We ran DFT (r2SCAN) on a Mo-for-Ga substitution (MoGa) in zincblende gallium(III) arsenide (F-43m, #216) (q = -1) (remark: such values missed their lab check, which had only other elements; one k-point can split like atoms by about 0.3 eV) and found that its average change in gallium 2p binding energy from its perfect-crystal value for 11 atoms 4.0 Å from the defect center (initial-state approximation) is -0.33 eV. We ran DFT (r2SCAN) on Mg on Ga's site next to O on P's site in zinc-blende GaP (F-43m) (charge -2) (remark: such values missed their lab check, which had only other elements; one k-point can split like atoms by about 0.3 eV) and found that its initial-state shift in Ga 2p core-electron binding energy (ΔCEBE) from its perfect-crystal value, for a single atom 4.1 Å from the defect center is -0.61 eV, its initial-state shift in Ga 2p core-electron binding energy (ΔCEBE) from its perfect-crystal value, for a single atom 4.4 Å from the defect center is -0.47 eV, its average initial-state P 2p core-level shift (CLS, binding-energy scale) from pristine bulk for 2 atoms in the shell 4.4 Å from the defect center, lower in value of the shell's 2 environments is -0.85 eV, its initial-state P 2p core-level binding energy shift relative to the pristine crystal, averaged over 2 atoms at 4.4 Å from the defect center (higher value of 2 inequivalent site types at that distance) is -0.39 eV and its average change in gallium 2p binding energy from its perfect-crystal value for 2 atoms 4.5 Å from the defect center (initial-state approximation) is -0.72 eV.